Simulation summary

compound	space group	theory	highest Γ-point phonon frequency without LO–TO splitting [cm-1]
Fe₆ZnAlC₂	No. 166	r²SCAN	729